DFT results

r2SCAN ΔSCF on r2SCAN+rVV10 geometries run on a-SiO2 (4.1 Si-CH3/nm²), C atom (in C4H10Al; bonded to 2 H, C and Al; one of 2 alike) of reacted AlEt3 (split into C4H10Al (on O) and C2H5 (on Si)), θ = 0.69 nm⁻² (remark: its lab check passed, but had no case like this; one small patch, and a learned potential made the glass; other products may be lower) finished: core-level C 1s binding energy (from the vacuum level of the adsorbate-free surface, calibrated to one measured line) = 289.10 eV